Relaxed structures from a DFT study of the reaction O-H* + InMe3 → O-InMe2* + CH4 (first ligand exchange) on TiN(111), with a full layer of O in the places of the next N, and H on one O in three

They can include metastable forms and reference structures, such as a clean host or a free molecule. Learned potentials proposed many of the starting structures, and made any amorphous part.

A slab (C3H13InN36O24Ti48), relaxed in r2SCAN+rVV10 with the first 48 atoms held:
125
Lattice="10.3475 0 0 -5.1737 8.9612 0 0 0 25" pbc="T T F"
O 1.725 0 6
O 6.898 0 6
O -0.862 1.494 6
O 4.311 1.494 6
O 1.725 2.987 6
O 6.898 2.987 6
O -0.862 4.481 6
O 4.311 4.481 6
O -3.449 5.974 6
O 1.725 5.974 6
O -0.862 7.468 6
O 4.312 7.468 6
Ti 3.449 0 6.95
Ti 8.623 0 6.95
Ti 0.862 1.494 6.95
Ti 6.036 1.494 6.95
Ti -1.725 2.987 6.95
Ti 3.449 2.987 6.95
Ti 0.862 4.481 6.95
Ti 6.036 4.481 6.95
Ti -1.725 5.974 6.95
Ti 3.449 5.974 6.95
Ti -4.311 7.468 6.95
Ti 0.862 7.468 6.95
N 0 0 8.169
N 5.174 0 8.169
N 2.587 1.494 8.169
N 7.761 1.494 8.169
N 0 2.987 8.169
N 5.174 2.987 8.169
N -2.587 4.481 8.169
N 2.587 4.481 8.169
N 0 5.974 8.169
N 5.174 5.974 8.169
N -2.587 7.468 8.169
N 2.587 7.468 8.169
Ti 1.725 0 9.389
Ti 6.898 0 9.389
Ti -0.862 1.494 9.389
Ti 4.311 1.494 9.389
Ti 1.725 2.987 9.389
Ti 6.898 2.987 9.389
Ti -0.862 4.481 9.389
Ti 4.311 4.481 9.389
Ti -3.449 5.974 9.389
Ti 1.725 5.974 9.389
Ti -0.862 7.468 9.389
Ti 4.312 7.468 9.389
N 0.861 1.497 10.611
N 6.035 1.496 10.612
N -1.721 2.986 10.611
N 3.454 2.986 10.611
N 0.859 4.476 10.611
N 6.033 4.477 10.609
N -1.728 5.976 10.611
N 3.447 5.978 10.612
N -4.308 7.468 10.611
N 0.866 7.466 10.611
N -1.726 8.957 10.611
N 3.446 8.958 10.61
Ti 5.177 0 11.832
Ti 10.344 0 11.833
Ti 2.585 1.491 11.83
Ti 7.759 1.492 11.831
Ti 2.586 4.479 11.829
Ti 7.759 4.474 11.833
Ti -0.003 5.973 11.829
Ti 5.174 5.974 11.83
Ti -2.587 7.468 11.848
Ti -0.002 2.985 11.853
Ti 5.177 2.986 11.852
Ti 2.587 7.47 11.853
N -0.857 1.5 13.064
N 4.313 1.503 13.062
N 1.713 2.986 13.065
N 6.886 2.985 13.064
N -0.857 4.472 13.062
N 4.316 4.47 13.065
N -3.442 5.984 13.068
N 1.729 5.982 13.064
N -0.877 7.466 13.067
N 4.3 7.463 13.063
N -3.443 8.948 13.067
N 1.729 8.951 13.064
Ti 8.662 0.053 14.234
Ti 0.901 1.424 14.249
Ti 6.063 1.43 14.234
Ti 8.554 2.992 14.233
Ti 6.074 4.545 14.25
Ti 0.782 7.465 14.249
Ti 3.494 0.069 14.254
Ti 3.37 2.987 14.253
Ti 0.901 4.546 14.254
Ti -1.688 5.896 14.253
Ti 3.488 5.905 14.254
Ti 5.951 7.471 14.253
O 10.342 0.002 15.266
O 2.586 1.489 15.262
O 7.759 1.491 15.344
O 2.585 4.478 15.258
O 7.757 4.473 15.267
O -0.002 5.973 15.262
O 5.174 5.971 15.262
O 0.003 8.959 15.266
O 0 2.986 15.351
O 5.171 2.985 15.351
O -2.588 7.465 15.38
O 2.585 7.464 15.352
H -0.04 2.938 16.321
H 5.233 2.975 16.321
H -2.587 7.465 16.343
H 2.56 7.522 16.321
In 7.759 1.494 17.683
H 6.162 3.811 17.746
H 0.216 1.726 17.753
H 1.378 7.915 17.751
H 5.099 2.383 18.026
H -0.495 3.36 18.025
H 3.148 7.708 18.023
C -0.61 2.285 18.202
C 6.089 2.818 18.2
C 2.276 8.348 18.201
H -0.509 2.156 19.283
H 6.152 2.974 19.28
H 2.114 8.323 19.282

A slab (C3H13InN36O24Ti48), relaxed in r2SCAN+rVV10 with the first 48 atoms held:
125
Lattice="10.3475 0 0 -5.1737 8.9612 0 0 0 25" pbc="T T F"
O 1.725 0 6
O 6.898 0 6
O -0.862 1.494 6
O 4.311 1.494 6
O 1.725 2.987 6
O 6.898 2.987 6
O -0.862 4.481 6
O 4.311 4.481 6
O -3.449 5.974 6
O 1.725 5.974 6
O -0.862 7.468 6
O 4.312 7.468 6
Ti 3.449 0 6.95
Ti 8.623 0 6.95
Ti 0.862 1.494 6.95
Ti 6.036 1.494 6.95
Ti -1.725 2.987 6.95
Ti 3.449 2.987 6.95
Ti 0.862 4.481 6.95
Ti 6.036 4.481 6.95
Ti -1.725 5.974 6.95
Ti 3.449 5.974 6.95
Ti -4.311 7.468 6.95
Ti 0.862 7.468 6.95
N 0 0 8.169
N 5.174 0 8.169
N 2.587 1.494 8.169
N 7.761 1.494 8.169
N 0 2.987 8.169
N 5.174 2.987 8.169
N -2.587 4.481 8.169
N 2.587 4.481 8.169
N 0 5.974 8.169
N 5.174 5.974 8.169
N -2.587 7.468 8.169
N 2.587 7.468 8.169
Ti 1.725 0 9.389
Ti 6.898 0 9.389
Ti -0.862 1.494 9.389
Ti 4.311 1.494 9.389
Ti 1.725 2.987 9.389
Ti 6.898 2.987 9.389
Ti -0.862 4.481 9.389
Ti 4.311 4.481 9.389
Ti -3.449 5.974 9.389
Ti 1.725 5.974 9.389
Ti -0.862 7.468 9.389
Ti 4.312 7.468 9.389
N 0.859 1.495 10.612
N 6.033 1.497 10.612
N -1.72 2.987 10.612
N 3.453 2.987 10.612
N 0.861 4.477 10.611
N 6.035 4.476 10.612
N -1.726 5.978 10.612
N 3.446 5.976 10.612
N -4.308 7.466 10.612
N 0.866 7.468 10.612
N -1.728 8.957 10.612
N 3.447 8.956 10.612
Ti 2.585 1.496 11.834
Ti 7.759 1.492 11.829
Ti -2.586 4.48 11.832
Ti 2.586 4.479 11.832
Ti 0.002 5.971 11.834
Ti 5.169 5.971 11.834
Ti -2.587 7.468 11.848
Ti -0.002 8.959 11.832
Ti 5.175 8.958 11.832
Ti 0.003 2.989 11.853
Ti 5.171 2.989 11.852
Ti 2.587 7.464 11.853
N -0.858 1.501 13.066
N 4.318 1.499 13.064
N 1.713 2.986 13.065
N 6.886 2.985 13.066
N -0.86 4.469 13.064
N 4.316 4.47 13.066
N -3.444 5.984 13.068
N 1.729 5.981 13.066
N -0.877 7.466 13.068
N 4.3 7.469 13.065
N -3.443 8.949 13.068
N 1.73 8.95 13.066
Ti 0.901 1.424 14.25
Ti 3.379 2.978 14.234
Ti 0.889 4.541 14.236
Ti 3.49 5.917 14.236
Ti 0.783 7.466 14.249
Ti 3.485 0.072 14.254
Ti 8.661 0.066 14.256
Ti 6.075 1.423 14.255
Ti 8.543 2.986 14.255
Ti 6.074 4.546 14.251
Ti -1.68 5.903 14.253
Ti 5.952 7.461 14.253
O 2.583 1.495 15.267
O 7.76 1.491 15.26
O 2.585 4.478 15.343
O 7.758 4.48 15.262
O 0.004 5.971 15.267
O 5.17 5.967 15.268
O -0.002 8.958 15.262
O 5.174 8.959 15.263
O -0.004 2.985 15.354
O 5.174 2.983 15.354
O -2.588 7.465 15.382
O 2.587 7.467 15.354
H 0.065 2.984 16.323
H 5.138 3.041 16.323
H 2.552 7.406 16.323
H -2.589 7.463 16.346
H 1.13 2.073 17.659
H 5.394 4.418 17.659
In 2.587 4.474 17.684
H 1.235 6.936 17.662
H 4.805 2.766 18.073
H -0.003 3.411 18.073
H 2.961 7.247 18.074
C 1.018 3.026 18.182
C 4.626 3.842 18.182
C 2.117 6.557 18.184
H 1.132 2.806 19.247
H 4.758 4.051 19.247
H 1.871 6.567 19.249

A slab (C3H13InN36O24Ti48), relaxed in r2SCAN+rVV10 with the first 48 atoms held:
125
Lattice="10.3475 0 0 -5.1737 8.9612 0 0 0 25" pbc="T T F"
O 1.725 0 6
O 6.898 0 6
O -0.862 1.494 6
O 4.312 1.494 6
O 1.725 2.987 6
O 6.898 2.987 6
O -0.862 4.481 6
O 4.312 4.481 6
O -3.449 5.974 6
O 1.725 5.974 6
O -0.862 7.468 6
O 4.312 7.468 6
Ti 3.449 0 6.95
Ti 8.623 0 6.95
Ti 0.862 1.494 6.95
Ti 6.036 1.494 6.95
Ti -1.725 2.987 6.95
Ti 3.449 2.987 6.95
Ti 0.862 4.481 6.95
Ti 6.036 4.481 6.95
Ti -1.725 5.974 6.95
Ti 3.449 5.974 6.95
Ti -4.312 7.468 6.95
Ti 0.862 7.468 6.95
N 0 0 8.17
N 5.174 0 8.17
N 2.587 1.494 8.17
N 7.761 1.494 8.17
N 0 2.987 8.17
N 5.174 2.987 8.17
N -2.587 4.481 8.17
N 2.587 4.481 8.17
N 0 5.974 8.17
N 5.174 5.974 8.17
N -2.587 7.468 8.17
N 2.587 7.468 8.17
Ti 1.725 0 9.389
Ti 6.898 0 9.389
Ti -0.862 1.494 9.389
Ti 4.312 1.494 9.389
Ti 1.725 2.987 9.389
Ti 6.898 2.987 9.389
Ti -0.862 4.481 9.389
Ti 4.312 4.481 9.389
Ti -3.449 5.974 9.389
Ti 1.725 5.974 9.389
Ti -0.862 7.468 9.389
Ti 4.312 7.468 9.389
N 0.86 1.496 10.612
N 6.035 1.497 10.614
N -1.72 2.988 10.613
N 3.453 2.985 10.613
N 0.86 4.476 10.614
N 6.033 4.477 10.612
N -1.727 5.977 10.612
N 3.446 5.977 10.613
N -4.308 7.468 10.612
N 0.867 7.468 10.613
N -1.725 8.957 10.612
N 3.447 8.957 10.611
Ti 5.174 0 11.833
Ti 2.582 1.49 11.835
Ti 7.764 1.491 11.836
Ti 5.174 2.988 11.849
Ti 2.589 4.479 11.833
Ti 7.758 4.477 11.833
Ti -0.002 5.973 11.829
Ti 5.171 5.977 11.836
Ti 5.173 8.959 11.831
Ti 0.001 2.984 11.855
Ti -2.59 7.469 11.853
Ti 2.591 7.47 11.853
N -0.857 1.502 13.066
N 4.317 1.503 13.069
N 1.715 2.99 13.064
N 6.885 2.985 13.069
N -0.858 4.469 13.067
N 4.317 4.469 13.069
N -3.442 5.979 13.064
N 1.73 5.982 13.067
N -0.875 7.467 13.068
N 4.299 7.466 13.066
N -3.443 8.95 13.066
N 1.727 8.95 13.064
Ti 8.651 0.058 14.233
Ti 0.901 1.436 14.232
Ti 5.967 7.46 14.232
Ti 3.489 0.068 14.257
Ti 6.082 1.423 14.253
Ti 3.366 2.982 14.252
Ti 8.544 2.985 14.255
Ti 0.899 4.546 14.254
Ti 6.073 4.553 14.253
Ti -1.686 5.905 14.255
Ti 3.488 5.904 14.256
Ti 0.783 7.464 14.253
O 2.584 1.487 15.268
O 7.765 1.49 15.267
O 2.585 4.475 15.264
O 7.757 4.48 15.264
O -0.001 5.972 15.26
O 5.171 5.975 15.268
O 0.001 8.96 15.264
O 5.172 8.959 15.342
O -0.002 2.986 15.356
O 5.173 2.985 15.381
O -2.587 7.467 15.356
O 2.586 7.464 15.357
H 0.04 2.924 16.325
H 5.173 2.985 16.344
H -2.661 7.46 16.325
H 2.616 7.534 16.325
H 1.392 2.439 17.634
H -3.759 6.533 17.631
H 2.36 8.95 17.631
In 5.171 8.96 17.679
H -0.315 2.778 18.098
H 2.917 7.304 18.103
H -2.615 7.842 18.101
C 0.518 2.07 18.177
C -3.644 7.473 18.177
C 3.116 8.379 18.177
H 0.794 2.065 19.235
H -3.788 7.233 19.234
H 2.982 8.626 19.234

A slab (C2H9InN36O24Ti48), relaxed in r2SCAN+rVV10 with the first 48 atoms held:
120
Lattice="10.3475 0 0 -5.1737 8.9612 0 0 0 25" pbc="T T F"
O 1.725 0 6
O 6.898 0 6
O -0.862 1.494 6
O 4.311 1.494 6
O 1.725 2.987 6
O 6.898 2.987 6
O -0.862 4.481 6
O 4.311 4.481 6
O -3.449 5.974 6
O 1.725 5.974 6
O -0.862 7.468 6
O 4.312 7.468 6
Ti 3.449 0 6.95
Ti 8.623 0 6.95
Ti 0.862 1.494 6.95
Ti 6.036 1.494 6.95
Ti -1.725 2.987 6.95
Ti 3.449 2.987 6.95
Ti 0.862 4.481 6.95
Ti 6.036 4.481 6.95
Ti -1.725 5.974 6.95
Ti 3.449 5.974 6.95
Ti -4.311 7.468 6.95
Ti 0.862 7.468 6.95
N 0 0 8.169
N 5.174 0 8.169
N 2.587 1.494 8.169
N 7.761 1.494 8.169
N 0 2.987 8.169
N 5.174 2.987 8.169
N -2.587 4.481 8.169
N 2.587 4.481 8.169
N 0 5.974 8.169
N 5.174 5.974 8.169
N -2.587 7.468 8.169
N 2.587 7.468 8.169
Ti 1.725 0 9.389
Ti 6.898 0 9.389
Ti -0.862 1.494 9.389
Ti 4.311 1.494 9.389
Ti 1.725 2.987 9.389
Ti 6.898 2.987 9.389
Ti -0.862 4.481 9.389
Ti 4.311 4.481 9.389
Ti -3.449 5.974 9.389
Ti 1.725 5.974 9.389
Ti -0.862 7.468 9.389
Ti 4.312 7.468 9.389
N 0.863 1.5 10.614
N 6.038 1.49 10.608
N -1.719 2.988 10.614
N 3.453 2.986 10.614
N 0.859 4.48 10.615
N 6.034 4.476 10.614
N -1.731 5.976 10.614
N 3.448 5.975 10.609
N -4.31 7.471 10.616
N 0.862 7.465 10.61
N -1.73 8.956 10.613
N 3.451 8.959 10.61
Ti -0.004 0.013 11.835
Ti 5.162 -0.001 11.824
Ti 2.589 1.491 11.847
Ti 7.764 1.502 11.823
Ti 5.186 2.966 11.842
Ti 2.586 4.475 11.828
Ti 7.76 4.475 11.847
Ti -0.013 5.983 11.835
Ti 5.177 5.972 11.828
Ti 2.586 7.467 11.843
Ti 0.001 2.989 11.858
Ti -2.589 7.468 11.858
N 1.728 8.953 13.039
N 4.304 1.505 13.055
N 9.481 1.494 13.082
N 1.705 2.981 13.07
N 6.889 2.998 13.055
N -0.863 4.46 13.076
N 4.307 4.486 13.066
N -3.437 5.987 13.07
N 1.733 5.972 13.055
N -0.862 7.469 13.082
N 4.306 7.457 13.055
N -3.433 8.949 13.076
Ti 6.056 1.455 14.159
Ti 3.365 2.996 14.239
Ti 0.898 4.543 14.244
Ti 6.067 4.555 14.24
Ti 5.96 7.466 14.244
Ti 3.508 0.061 14.256
Ti 0.913 1.416 14.259
Ti 8.536 2.965 14.256
Ti -1.686 5.89 14.259
Ti 3.442 5.986 14.332
Ti 0.848 7.436 14.262
Ti 3.48 8.954 14.261
O 2.575 7.482 15.234
O 2.6 1.497 15.274
O 5.167 2.995 15.331
O 2.592 4.484 15.263
O 7.748 4.469 15.274
O 0 5.975 15.27
O 5.165 5.968 15.264
O 5.169 8.96 15.27
O 5.253 0.014 15.377
O 7.705 1.431 15.378
O -0.002 2.982 15.387
O -2.585 7.465 15.387
H 0.019 3.001 16.348
H 5.169 2.988 16.297
H -2.614 7.454 16.348
In 6.595 0.522 17.13
H 1.901 6.906 17.776
H 3.427 7.793 17.768
H 4.557 2.241 17.943
H 6.108 3.142 17.95
C 2.388 7.828 18.091
C 5.627 2.181 18.157
H 5.729 1.997 19.227
H 2.33 7.938 19.174

A slab (C2H9InN36O24Ti48), relaxed in r2SCAN+rVV10 with the first 48 atoms held:
120
Lattice="10.3475 0 0 -5.1737 8.9612 0 0 0 25" pbc="T T F"
O 1.725 0 6
O 6.898 0 6
O -0.862 1.494 6
O 4.311 1.494 6
O 1.725 2.987 6
O 6.898 2.987 6
O -0.862 4.481 6
O 4.311 4.481 6
O -3.449 5.974 6
O 1.725 5.974 6
O -0.862 7.468 6
O 4.312 7.468 6
Ti 3.449 0 6.95
Ti 8.623 0 6.95
Ti 0.862 1.494 6.95
Ti 6.036 1.494 6.95
Ti -1.725 2.987 6.95
Ti 3.449 2.987 6.95
Ti 0.862 4.481 6.95
Ti 6.036 4.481 6.95
Ti -1.725 5.974 6.95
Ti 3.449 5.974 6.95
Ti -4.311 7.468 6.95
Ti 0.862 7.468 6.95
N 0 0 8.169
N 5.174 0 8.169
N 2.587 1.494 8.169
N 7.761 1.494 8.169
N 0 2.987 8.169
N 5.174 2.987 8.169
N -2.587 4.481 8.169
N 2.587 4.481 8.169
N 0 5.974 8.169
N 5.174 5.974 8.169
N -2.587 7.468 8.169
N 2.587 7.468 8.169
Ti 1.725 0 9.389
Ti 6.898 0 9.389
Ti -0.862 1.494 9.389
Ti 4.311 1.494 9.389
Ti 1.725 2.987 9.389
Ti 6.898 2.987 9.389
Ti -0.862 4.481 9.389
Ti 4.311 4.481 9.389
Ti -3.449 5.974 9.389
Ti 1.725 5.974 9.389
Ti -0.862 7.468 9.389
Ti 4.312 7.468 9.389
N 0.861 1.5 10.609
N 6.035 1.495 10.61
N -1.718 2.988 10.611
N 3.455 2.99 10.615
N 0.861 4.478 10.614
N 6.033 4.477 10.614
N -1.728 5.973 10.615
N 3.448 5.975 10.61
N -4.31 7.466 10.61
N 0.864 7.464 10.608
N -1.729 8.956 10.611
N 3.445 8.959 10.606
Ti -0.002 0.005 11.824
Ti 2.586 1.498 11.828
Ti 7.762 1.505 11.822
Ti 5.186 2.974 11.849
Ti 2.587 4.482 11.84
Ti -0.002 5.978 11.832
Ti 5.173 5.971 11.837
Ti -2.594 7.462 11.84
Ti 2.585 7.462 11.843
Ti -0.005 8.96 11.824
Ti 0 2.99 11.856
Ti 7.757 4.468 11.85
N 4.306 7.448 13.047
N 1.719 8.953 13.039
N -0.858 1.506 13.063
N 4.31 1.509 13.059
N 1.709 2.985 13.068
N 6.885 2.987 13.072
N -0.861 4.459 13.078
N 4.308 4.487 13.08
N -3.438 5.982 13.071
N 1.732 5.982 13.07
N -0.867 7.462 13.07
N -3.437 8.948 13.06
Ti 8.657 0.003 14.185
Ti 3.506 0.065 14.243
Ti 0.905 1.419 14.242
Ti 6.066 1.436 14.214
Ti 3.365 2.997 14.248
Ti 5.959 7.463 14.243
Ti 8.538 2.962 14.264
Ti 0.901 4.545 14.252
Ti 6.065 4.552 14.254
Ti -1.686 5.892 14.258
Ti 3.448 5.974 14.32
Ti 0.836 7.449 14.275
O 0.009 8.96 15.244
O 5.173 8.958 15.233
O 2.589 1.487 15.259
O 2.589 4.482 15.273
O 7.756 4.469 15.273
O -0.003 5.98 15.272
O 5.173 5.98 15.274
O 7.734 1.41 15.371
O 0.001 2.973 15.387
O 5.168 2.982 15.382
O -2.585 7.469 15.379
O 2.582 7.539 15.362
H 0.028 2.966 16.349
H 5.146 2.992 16.345
H -2.583 7.484 16.342
In 2.475 8.903 17.157
H 0.008 0.105 17.535
H 0.147 7.632 17.631
H 5.037 0.404 17.833
C 0.55 8.551 18.058
C 9.508 0.352 18.166
H -0.815 1.416 18.414
H 0.664 8.446 19.137
H 4.374 8.749 19.099

A slab (C2H9InN36O24Ti48), relaxed in r2SCAN+rVV10 with the first 48 atoms held:
120
Lattice="10.3475 0 0 -5.1737 8.9612 0 0 0 25" pbc="T T F"
O 1.725 0 6
O 6.898 0 6
O -0.862 1.494 6
O 4.312 1.494 6
O 1.725 2.987 6
O 6.898 2.987 6
O -0.862 4.481 6
O 4.312 4.481 6
O -3.449 5.974 6
O 1.725 5.974 6
O -0.862 7.468 6
O 4.312 7.468 6
Ti 3.449 0 6.95
Ti 8.623 0 6.95
Ti 0.862 1.494 6.95
Ti 6.036 1.494 6.95
Ti -1.725 2.987 6.95
Ti 3.449 2.987 6.95
Ti 0.862 4.481 6.95
Ti 6.036 4.481 6.95
Ti -1.725 5.974 6.95
Ti 3.449 5.974 6.95
Ti -4.312 7.468 6.95
Ti 0.862 7.468 6.95
N 0 0 8.17
N 5.174 0 8.17
N 2.587 1.494 8.17
N 7.761 1.494 8.17
N 0 2.987 8.17
N 5.174 2.987 8.17
N -2.587 4.481 8.17
N 2.587 4.481 8.17
N 0 5.974 8.17
N 5.174 5.974 8.17
N -2.587 7.468 8.17
N 2.587 7.468 8.17
Ti 1.725 0 9.389
Ti 6.898 0 9.389
Ti -0.862 1.494 9.389
Ti 4.312 1.494 9.389
Ti 1.725 2.987 9.389
Ti 6.898 2.987 9.389
Ti -0.862 4.481 9.389
Ti 4.312 4.481 9.389
Ti -3.449 5.974 9.389
Ti 1.725 5.974 9.389
Ti -0.862 7.468 9.389
Ti 4.312 7.468 9.389
N 0.864 1.496 10.616
N 6.034 1.495 10.612
N -1.718 2.987 10.613
N 3.452 2.987 10.616
N 0.863 4.478 10.612
N 6.029 4.476 10.615
N -1.731 5.977 10.61
N 3.449 5.976 10.611
N -4.309 7.466 10.615
N 0.865 7.47 10.608
N -1.73 8.957 10.613
N 3.451 8.958 10.608
Ti 5.161 0.004 11.825
Ti 10.344 0.001 11.833
Ti 7.762 1.497 11.827
Ti 0.009 2.99 11.844
Ti 2.589 4.478 11.84
Ti 7.755 4.48 11.832
Ti -0.008 5.978 11.826
Ti 5.17 5.973 11.842
Ti 2.593 7.467 11.844
Ti 2.595 1.491 11.853
Ti 5.18 2.969 11.853
Ti -2.59 7.469 11.857
N 6.907 -0.001 13.041
N 1.741 5.968 13.046
N -0.857 1.493 13.07
N 4.315 1.504 13.075
N 1.71 2.982 13.073
N 6.884 2.993 13.062
N -0.86 4.462 13.062
N 4.307 4.484 13.081
N -3.442 5.984 13.069
N -0.879 7.47 13.063
N 4.297 7.463 13.069
N -3.434 8.948 13.078
Ti 6.07 1.434 14.218
Ti 8.536 2.967 14.244
Ti 0.901 4.546 14.244
Ti -1.683 5.896 14.245
Ti 0.837 7.438 14.183
Ti 5.957 7.465 14.249
Ti 8.649 0.011 14.275
Ti 3.51 0.06 14.265
Ti 0.911 1.417 14.258
Ti 3.369 2.996 14.254
Ti 6.067 4.556 14.251
Ti 3.448 5.974 14.319
O 7.757 1.481 15.246
O -0.003 5.974 15.234
O 10.341 0.003 15.272
O 2.596 1.488 15.276
O 2.577 4.485 15.276
O 7.761 4.475 15.261
O 5.167 5.971 15.275
O -0.005 2.986 15.379
O 5.178 2.986 15.384
O -2.583 7.459 15.387
O 2.532 7.511 15.356
O 0.076 8.93 15.379
H -0.015 3.005 16.342
H 5.177 3 16.347
H -2.614 7.447 16.349
In 1.382 8.24 17.153
H 1.019 5.64 17.74
H 8.611 0.9 17.765
H 7.15 1.887 17.759
H -0.567 6.411 17.763
C 7.569 0.935 18.081
C 0.47 6.521 18.074
H 7.505 0.845 19.166
H 0.529 6.607 19.159

A slab (C2H9InN36O24Ti48), relaxed in r2SCAN+rVV10 with the first 48 atoms held:
120
Lattice="10.3475 0 0 -5.1737 8.9612 0 0 0 25" pbc="T T F"
O 1.725 0 6
O 6.898 0 6
O -0.862 1.494 6
O 4.311 1.494 6
O 1.725 2.987 6
O 6.898 2.987 6
O -0.862 4.481 6
O 4.311 4.481 6
O -3.449 5.974 6
O 1.725 5.974 6
O -0.862 7.468 6
O 4.312 7.468 6
Ti 3.449 0 6.95
Ti 8.623 0 6.95
Ti 0.862 1.494 6.95
Ti 6.036 1.494 6.95
Ti -1.725 2.987 6.95
Ti 3.449 2.987 6.95
Ti 0.862 4.481 6.95
Ti 6.036 4.481 6.95
Ti -1.725 5.974 6.95
Ti 3.449 5.974 6.95
Ti -4.311 7.468 6.95
Ti 0.862 7.468 6.95
N 0 0 8.169
N 5.174 0 8.169
N 2.587 1.494 8.169
N 7.761 1.494 8.169
N 0 2.987 8.169
N 5.174 2.987 8.169
N -2.587 4.481 8.169
N 2.587 4.481 8.169
N 0 5.974 8.169
N 5.174 5.974 8.169
N -2.587 7.468 8.169
N 2.587 7.468 8.169
Ti 1.725 0 9.389
Ti 6.898 0 9.389
Ti -0.862 1.494 9.389
Ti 4.311 1.494 9.389
Ti 1.725 2.987 9.389
Ti 6.898 2.987 9.389
Ti -0.862 4.481 9.389
Ti 4.311 4.481 9.389
Ti -3.449 5.974 9.389
Ti 1.725 5.974 9.389
Ti -0.862 7.468 9.389
Ti 4.312 7.468 9.389
N 0.861 1.501 10.609
N 6.035 1.495 10.611
N -1.718 2.989 10.612
N 3.456 2.989 10.615
N 0.861 4.478 10.616
N 6.034 4.477 10.614
N -1.729 5.972 10.615
N 3.449 5.975 10.61
N -4.311 7.465 10.61
N 0.863 7.465 10.608
N -1.729 8.956 10.612
N 3.445 8.959 10.606
Ti -0.002 0.006 11.824
Ti 2.584 1.498 11.83
Ti 7.763 1.506 11.824
Ti 2.589 4.482 11.84
Ti -0.003 5.98 11.831
Ti 5.174 5.971 11.839
Ti -2.595 7.461 11.84
Ti 2.585 7.462 11.843
Ti -0.005 8.96 11.826
Ti 0.001 2.99 11.857
Ti 5.187 2.973 11.851
Ti 7.756 4.468 11.852
N 4.306 7.448 13.046
N 1.719 8.953 13.04
N -0.858 1.506 13.062
N 4.31 1.508 13.06
N 1.71 2.986 13.069
N 6.885 2.986 13.074
N -0.861 4.46 13.078
N 4.309 4.486 13.081
N -3.439 5.981 13.072
N 1.732 5.982 13.068
N -0.868 7.462 13.07
N -3.438 8.948 13.06
Ti 8.657 0.002 14.182
Ti 3.506 0.066 14.244
Ti 0.905 1.417 14.244
Ti 6.067 1.433 14.217
Ti 3.366 2.998 14.249
Ti 0.901 4.547 14.248
Ti 5.958 7.464 14.243
Ti 8.539 2.96 14.263
Ti 6.067 4.552 14.255
Ti -1.686 5.892 14.258
Ti 3.449 5.974 14.317
Ti 0.835 7.449 14.273
O 0.007 8.957 15.245
O 5.171 8.96 15.232
O 2.589 1.488 15.26
O 2.588 4.483 15.273
O 7.757 4.468 15.275
O -0.003 5.979 15.272
O 5.172 5.982 15.276
O 7.745 1.408 15.376
O 0.002 2.979 15.386
O 5.169 2.981 15.384
O -2.587 7.47 15.379
O 2.575 7.534 15.354
H 0.028 3.001 16.348
H 5.153 2.988 16.346
H -2.589 7.491 16.342
In 2.516 8.888 17.152
H 0.108 7.844 17.723
H 4.988 7.996 17.749
H 5.12 0.639 17.791
H -0.131 0.796 17.756
C 0.578 8.761 18.078
C 4.462 8.893 18.074
H 0.689 8.729 19.162
H 4.357 8.894 19.159
